| crystal | space group | theory | result |
|---|---|---|---|
| Ti₆Hf₂C₅ | R3̄m | GGA-PBEsol | density of states within about 0.4 eV of the Fermi energy 0.478 states/eV per atom; enthalpy of mixing ΔH_mix from the R3̄m end members Hf₈C₅ and Ti₈C₅ 15.46 meV/atom |
| GeCSi₆ | R3 | GFN1-xTB (tight binding) | density of states within about 0.4 eV of the Fermi energy 0.269 states/eV per atom |